We ran HSE06 on r²SCAN geometries on a Ga atom (bonded to 4 O; 2.84 Å from the defect) at interstitial H (charge +1; as a hydroxyl; nearest metals In at 2.6 Å, In at 2.6 Å, In at 2.7 Å, Ga at 2.8 Å and Ga at 2.8 Å) in low-density a-InGaZnO₄ model with ρ = 5.53 g·cm⁻³ (remark: such values missed their lab check; a learned potential made the glass; includes a lasting rearrangement of the glass) and found that its NQCC C_Q for Ga-71 is -10.4 MHz.